Ag2BeSiTe4 in I-4
functional: G₀W₀@r2SCAN (with r2SCAN's spin-orbit coupling added)
calculated G0W0+SOC direct band gap: 1.87 eV
calculated difference between the direct and fundamental band gaps (G0W0+SOC): 0.13 eV